Computed values

| Compound | Symmetry | System | Theory | Remark | Result |
|---|---|---|---|---|---|
| O3 adsorbate on the clean (0001) surface of rhenium | - | coverage 0.95 per nm², intact | r2SCAN+rVV10 | at best metastable, as a reacted form is lower in r2SCAN+rVV10 | shortest O_ads–Re_surf bond distance 1.92 Å; largest change in d(O–O) from the free to the adsorbed molecule 0.172 Å |
| antipolar orthorhombic (Pbca) HfO2 doped with 6.25 cat.% In, charge-compensated by oxygen vacancies on 1.56% of the O sites | - | clamped to the polar phase's (111) plane at 0% biaxial strain, in its own lowest orientation, one quasi-random Hf30In2O63 cell | HSE06 on r2SCAN+rVV10 geometries | not checked against measurements | highest occupied energy level vs. that of the ferroelectric Pca2_1 film, aligned on the anions -0.11 eV; conduction band edge relative to that of the polar Pca21 film, with levels aligned at the anions 0.11 eV |
| w-AlN | - | H–Ge defect pair (H_i–Ge_Al), charge +1, spin 1/2, about Cs symmetry, nucleus: Al with 4 N at 1.88 to 1.90 Å, 3.96 Å from the atom with the most spin | r2SCAN on HSE06 geometries | this charge is never the stable one; the isotropic part lacks core polarization | isotropic ²⁷Al HFCC 30.7 MHz; b(²⁷Al) = (A_∥ − A_iso)/2 2.94 MHz |
| a-InGaZnO (In:Ga:Zn = 1:2:1) | - | O atom (bonded to 3 Ga and 1 Zn; 3.63 Å from the defect) at an O vacancy (charge 0; the missing O was bonded to 2 Ga and 2 Zn; nearest metals Ga at 1.3 Å, Zn at 1.8 Å, Zn at 2.0 Å, Ga at 2.4 Å and Ga at 3.2 Å) | r2SCAN | such values missed their lab check; a learned potential made the glass; includes a lasting rearrangement of the glass | ¹⁷O quadrupolar coupling constant C_Q 3.46 MHz; EFG tensor asymmetry 0.53 |
| solid Zr2(NMe2)8 | - | molecular crystal, space group C2/c, 2 formula units per primitive cell, hypothetical packing copied from the Hf analogue | r2SCAN+rVV10//rev-vdW-DF2 | the same calculation in rev-vdW-DF2 missed its lab check on differences between like compounds; melting and decomposition are ignored; a very soft mode may overstate the entropy and pressure | log10 vapour pressure (Pa) at 25 °C 0.2 |
| amorphous indium zinc oxide with an atomic In:Zn ratio of 2:1 | - | O atom (of a hydroxyl; neighbours Zn at 2.02 Å (which has 4 O), Zn at 2.13 Å (5 O), In at 2.24 Å (6 O); H at 0.982 Å; 0.98 Å from the defect) at interstitial H (charge +1; as a hydroxyl; nearest metals Zn at 2.3 Å, In at 2.6 Å, In at 2.6 Å, Zn at 2.6 Å and In at 2.9 Å), 1 eV broadening, energy scale calibrated to ZnO's measured peak | r2SCAN with a full core hole | such values missed their lab check; a learned potential made the glass | oxygen K-edge XAS onset (0.25 Mb cross-section threshold) 533.92 eV; center of gravity of the O K-edge absorption from 528 to 548 eV 539.13 eV; O K-edge XAS peak position (1st of 2 peaks) 536.7 eV; E_peak (O K-edge XAS, 2nd of 2 peaks) 539.8 eV |
| alpha-GaN | - | La substitutional on Ga (LaGa), charge +1, 1 unpaired electron, no free-carrier scattering, averaged over directions | r2SCAN + T-matrix and Boltzmann transport | this method missed its lab check on dopants that give free carriers; the defect's scattering is probably a little low; leaves out scattering by the defect's spin or reorientation; rough, as its electronic state depends on the k-points; sensitive to a small gap between the defect's levels | defect density required to reduce the lattice thermal conductivity by 10% at 300 K 1.4e+18 per cm³; defect density required to reduce the lattice thermal conductivity by 50% at 300 K 2.9e+19 per cm³ |
| amorphous gallium zinc oxide with an atomic Ga:Zn ratio of 1:1 | - | Ga atom (bonded to 4 O; 3.81 Å from the defect) at an O vacancy holding one H (charge -1; as H on metal; the missing O was bonded to 1 Ga and 3 Zn; nearest metals Zn at 1.7 Å, Ga at 1.7 Å, Zn at 1.8 Å, Zn at 2.1 Å and Zn at 3.7 Å) | HSE06 on r2SCAN geometries | such values missed their lab check; a learned potential made the glass; it may ionize in a larger cell; metals trap two of the electrons | ⁷¹Ga quadrupolar coupling constant C_Q -11.7 MHz |
| surface reaction MoF5_ad → MoF4_ad + F_ad on Si-terminated MoSi2(112) (tetragonal phase) in the presence of 19.4 coadsorbed Mo per nm² | - | 1.24 nm² cell | r2SCAN+rVV10//rev-vdW-DF2 | the same calculation in rev-vdW-DF2 missed its lab check on clean surfaces' barriers; the surface itself rearranges; the barrier may be far too high, as the top wasn't joined to the reactant; no saddle, as the path falls straight to the products; further bonds break past the saddle | peak energy of the proposed reaction pathway with respect to the gaseous reactant -6.28 eV |
| bare (111)-oriented rhodium surface | - | ordered monolayer of the carboxylic acid C12H22O2 (R-COOH → RCOO* + ½ H2, R = undec-10-enyl), 4.6 molecules per nm², 2 per cell | r2SCAN+rVV10 on rev-vdW-DF2 geometries | not checked against measurements | per-molecule reaction energy ΔE_r (from the uncoated surface and gaseous reactant, ΔE_r < 0 favorable) -1.90 eV; φ (uncoated substrate) 5.25 eV |
| amorphous gallium zinc oxide with an atomic Ga:Zn ratio of 1:2 | - | O atom (bonded to 1 Ga and 2 Zn; 3.31 Å from the defect) at an O vacancy holding one H (charge +1; as H on metal; the missing O was bonded to 1 Ga and 2 Zn; nearest metals Ga at 1.8 Å, Zn at 1.9 Å, Zn at 2.6 Å, Zn at 3.4 Å and Ga at 3.4 Å) | r2SCAN | such values missed their lab check; a learned potential made the glass | ¹⁷O quadrupolar coupling constant C_Q 4.90 MHz; EFG tensor asymmetry 0.25 |
| alpha-quartz SiO2 | - | Sn–As defect pair (SnSi–AsSi), charge 0, spin 1/2, about C1 symmetry, nucleus: O with 1 As at 1.74 Å and 1 Sn at 1.93 Å, 1.74 Å from the atom with the most spin | HSE06 | this charge is never the stable one | ¹⁷O principal hyperfine coupling constant (smallest in magnitude) -5.94 MHz; ¹⁷O A-tensor eigenvalue of intermediate magnitude -6.65 MHz; oxygen-17 hyperfine interaction tensor eigenvalue farthest from zero -22.8 MHz; A_iso^core(¹⁷O) 3.73 MHz |
| Cr/TiC(100) (single adatom, bare surface) | - | - | transition-state theory on RPBE with r2SCAN+rVV10's prefactor | the same calculation in r2SCAN+rVV10 missed its lab check on barriers; only a scale, as the barrier is under 3 kT | k_hop per path along the easiest direction (T = 400 °C) 4.4e+10 s⁻¹ |
| Mo diffusion along the Σ7 (21-30)[0001] symmetric tilt grain boundary in hcp Ru | - | - | r2SCAN | this method missed its lab check; may depend on the cell's width | E_a along [0001], with any defect formation energy included 2.55 eV; activation energy in the easiest direction minus the bulk value -2.71 eV; difference between grain-boundary and bulk activation energies plus segregation energy (lowest-barrier direction) -3.12 eV |
| cubic CoSi2 | Fm-3m, #225 | Ir randomly substituted for Co, 2.9 per 100 lattice sites, or 9% of the Co sites, atoms at rest, averaged over directions | r2SCAN + Kubo-Greenwood on PBEsol geometries | the extrapolation to zero broadening is over 20% unsure | residual resistivity ρ_0 7.3 μΩ-cm; residual resistivity per unit defect concentration 2.5 μΩ cm per % of sites |
| monoclinic HfO2 | P21/c | S on O's site next to interstitial Cu, charge 0, spin 1/2, on the O site with 3 Hf at a mean 2.08 Å, about C1 symmetry, nucleus: O with 4 Hf at 2.14 to 2.28 Å, 3.01 Å from the atom with the most spin | r2SCAN on HSE06 geometries | this charge is never the stable one | ¹⁷O nuclear quadrupole coupling e²Qq/h -0.43 MHz; net spin within the atom's Voronoi cell 0.063 electrons |
| amorphous gallium zinc oxide with an atomic Ga:Zn ratio of 5:1 | - | O atom (bonded to 3 Ga; 2.72 Å from the defect) at an O vacancy holding one H (charge -1; as H on metal; the missing O was bonded to 3 Ga; nearest metals Ga at 1.6 Å, Ga at 1.7 Å, Ga at 2.1 Å, Ga at 3.2 Å and Ga at 3.6 Å) | HSE06 on r2SCAN geometries | such values missed their lab check; a learned potential made the glass; metals trap two of the electrons | ¹⁷O quadrupolar coupling constant C_Q 5.14 MHz |
| hexagonal NbSi2 | P6_222, #180 | solute Au atoms, rich limits set by the pure elements or spontaneous vacancies, ignoring other compounds | r2SCAN | this method missed its lab check; this route is in doubt | Nb-rich equilibrium activation enthalpy of diffusion via V_Nb, with its most stable site as the zero of energy 11.59 eV; activation energy for Nb-vacancy-mediated diffusion at equilibrium under Si-rich conditions, referenced to the most stable site 7.58 eV |
| wurtzite ZnO | P6_3mc, #186 | Li–Ag defect pair (LiZn–AgZn), in its lowest form at each charge | HSE06 | it may have changed its form; not checked against measurements | ΔE_form (+2% biaxial strain, (001) plane, q = -1, E_F at VBM) -148 meV |
| reaction Hf(N(CH3)2)2(Cp)* → Hf(N(CH3)2)2* + (Cp)* on Si-terminated HfSi(210) (axes b < c < a) | - | - | r2SCAN+rVV10//rev-vdW-DF2 | this method puts whole depositions too far uphill | reaction energy with each species adsorbed separately 0.99 eV |
| RuCl(CO)3* dissociation into RuCl(CO)2* and CO* on the Al/Ru-terminated RuAl(110) surface | - | - | rev-vdW-DF2 | this method puts whole depositions too far uphill | reaction energy with each species adsorbed separately -0.07 eV |
| Si2Cl6* scission to SiCl2SiCl3* + Cl* on Si-terminated IrSi (011) (axis convention b < a < c) precovered by 5.1 F nm⁻² | - | 1.57 nm² cell | optB88-vdW//rev-vdW-DF2 | the same calculation in rev-vdW-DF2 missed its lab check on clean surfaces' barriers; the saddle has no imaginary mode on a rigid slab | E_TS − E_IS, with the adsorbed reactant as initial state 1.48 eV; transition-state energy relative to the gas-phase reactant 0.72 eV |
| a-InGaZnO (In:Ga:Zn = 2:3:1) | - | In atom (bonded to 6 O; 3.66 Å from the defect) at an O vacancy holding one H (charge -1; as H on metal; the missing O was bonded to 2 In, 1 Ga and 1 Zn; nearest metals In at 1.7 Å, Zn at 2.2 Å, Ga at 2.3 Å, In at 3.1 Å and Ga at 3.4 Å) | HSE06 on r2SCAN geometries | such values missed their lab check, which had only other elements; a learned potential made the glass; it may ionize in a larger cell; metals trap two of the electrons, and in HSE06 such forms are almost never as stable as charge +1; the sign means little, as η is near 1 | indium-115 quadrupolar coupling C_Q -133 MHz |
| rutile TiO2 with 1 La for Ti and 1 P for Ti in 16 formula units | - | lowest arrangement found, stress-free, space group P1, the ideal rutile cell's axes a ≤ b, single domain at 0 K and fixed strain | PBEsol | the same calculation in r2SCAN+rVV10 missed its lab check; the rutile cell is partly reconstructed; the rutile cell can't hold a distortion that may lower it; the cell is polar, so this may be a frozen ferroelectric's response; undoped rutile TiO2 comes out much too soft | effective k value along c over ±1 MV/cm 104; dielectric polarization induced by a c-axis bias of 1 MV/cm of the stiffer polarity 7.75 μC/cm²; capacitive energy density on charging to 1 MV/cm along +c or −c, whichever is dielectrically stiffer 3.73 J/cm³; induced dipole moment per unit volume at 1 MV/cm along +c or −c, whichever is dielectrically softer 10.57 μC/cm²; energy stored per unit volume at 1 MV/cm with the field along c in the more easily polarised sense 5.66 J/cm³ |
| cubic BN | F-43m, #216 | Mn substitutional on B (MnB), net spin 3 μB at charge +1 and 4 μB at charge 0, in a metastable form at charge +1 | DD-r2SCAN | such values missed their lab check | E_em for electron capture at q = +1 (vertical, if radiative) 4.18 eV; E_opt (vertical), electron photoionization to the conduction band from charge 0 5.39 eV; vertical optical emission energy, defect to valence band, charge 0 before capture 1.29 eV; vertical optical transition energy for hole ionization at q = +1 2.49 eV |
| Al(111) with no preadsorbed species | - | band of the antisymmetric N-C stretch of CH3 bonded to N (mixed with the rock of CH3 bonded to N; the lower in wavenumber of 2 such; one mode per cell) at the reacting site after the step Hf(NMe2)4 → Hf(NMe2)3* + NMe2*, 1.1 nm² cell | rev-vdW-DF2 | such values missed their lab check in r2SCAN+rVV10; the product may have lower forms | wave number (harmonic) 1013 1/cm |
| 4H-SiC | - | Sc–B defect pair (ScSi–BSi), 4H polytype, charge -1, spin 1/2, on the hexagonal site of Si and the quasi-cubic site of Si, about Cs symmetry, nucleus: Sc with 5 C at 2.09 to 2.81 Å, part of the defect, 2.15 Å from the atom with the most spin | PBEsol on HSE06 geometries | - | net spin within the atom's Voronoi cell 0.106 electrons |
| one-layer-thick 2D WSe2 | - | one impact of a neutral 5 eV O atom, incident along the normal, on a line that passes 0.51 Å from Se at the top and 1.48 Å from W 1.7 Å below the top, slab at 0 K, at the moment of the greatest force on the projectile | r2SCAN molecular dynamics | one trajectory, not a mean | force acting on the projectile 42.2 eV/Å; projectile distance to the closest selenium atom 1.29 Å; vertical distance of the projectile below the host's top atom (negative above it) -1.17 Å |
| Al(CH3)2Cl adsorbed on the Al-terminated Ni2Al3(10-11) surface | - | - | rev-vdW-DF2 | - | shortest Al-Al bond length at the adsorbate/surface interface 2.52 Å; smallest bond length between C of the adsorbate and Al of the surface 2.14 Å; smallest bond length between Cl of the adsorbate and Al of the surface 2.40 Å; longest Al-C bond length in the adsorbate 2.25 Å; d(Al–Cl) in the adsorbate 2.37 Å |
| sphalerite ZnTe | - | H–Cl defect pair (H_i–Cl_Te), charge 0, C2v symmetry, atom: the defect's H, with 2 Zn as neighbours | r2SCAN | - | Einstein frequency along the stiffest axis (all other atoms fixed) 1477 1/cm; second-highest vibrational wavenumber from the single-atom partial Hessian (all other atoms frozen) 694 1/cm; Einstein-oscillator wavenumber ν̃_E for one atom vibrating along its axis of smallest force constant in an otherwise rigid lattice 560 1/cm |
| the reaction Mo((CH3)3CN)2(N(CH3)2)2* → Mo(CH3C(CH2)(CH3)N)((CH3)3CN)(N(CH3)2)2* + H* on Mo(321) precovered with 3.0 N(CH3)2 per nm² | - | 1.67 nm² cell | RPBE//rev-vdW-DF2 | any barrier to entering the layer is left out | transition-state energy relative to the gas-phase reactant 6.38 eV |
| Mo(N(CH3)2)4 + SiH2Cl2 → Mo(N(CH3)2)3(SiHCl2) + HN(CH3)2 (silylation, gas phase) | - | - | ωB97M-V//ωB97X-D3(BJ) | - | transmission coefficient κ (Eckart tunneling, highest TS, 100 °C) 1.4; transmission coefficient κ (Eckart tunneling, highest TS, 200 °C) 1.2; transmission coefficient κ (Eckart tunneling, highest TS, 300 °C) 1.1; transmission coefficient κ (Eckart tunneling, highest TS, 400 °C) 1.1 |